DFT results

We ran PBEsol on ScGaAlN3 in Cc, no. 9 and found that its electron effective mass is 1.12 electron masses.
We ran vdW-DF-C09 on ordered Mg0.75Zn0.25O in C2/m, no. 12 (-3.6% equibiaxial strain in (001), other strain components zero) and found that its electron effective mass is 0.33 electron masses.
We ran PBEsol on Sc3InYN5 in R3m, no. 160 and found that its electron effective mass is 0.35 electron masses.
When NaPF6 in R-3 is calculated with PBEsol, the electron effective mass is 0.67 electron masses.
We ran PBE+D3(BJ) on Hg6Si2O7 in C2/m (-0.8% uniaxial strain along [100]) and found that its electron effective mass is 0.68 electron masses.
When an atomically thin sheet of Sn6MgZnO8 (strained +4% along both in-plane axes) is calculated with WC, the electron effective mass is 0.46 electron masses.
We ran r2SCAN on an atomically thin sheet of Bi2Te2S and found that its electron effective mass is 0.11 electron masses.
We ran r2SCAN+D3(BJ) on TiSiO4 in Cmmm, no. 65 and found that its electron effective mass is 0.92 electron masses.
When lisitsynite (KBSi2O6) (at 4.5 GPa) is calculated with r2SCAN+D3(BJ)-ATM, the electron effective mass is 0.52 electron masses.
When LaSnAlTiO6 in F-43m, no. 216 is calculated with SCAN, the electron effective mass is 1.51 electron masses.
We ran rVV10 on alpha-BeCl2 in Ibam, no. 72 ((001) in-plane biaxial strain of +1.2%) and found that its electron effective mass is 0.43 electron masses.
We ran rVV10 on NaCl-type CsF and found that its electron effective mass is 0.40 electron masses.
When Si2GeN4 in P21/m, no. 11 is calculated with PBEsol, the electron effective mass is 0.42 electron masses.
We ran LDA on ScGa2AlO6 in R3 (-1.5% biaxial strain in the (0001) plane) and found that its electron effective mass is 0.41 electron masses.
We ran PBEsol on In3AlP2As2 in Cm, no. 8 and found that its electron effective mass is 0.05 electron masses.
When ScCu2InO4 in C2/m, no. 12 is calculated with AM05, the electron effective mass is 0.48 electron masses.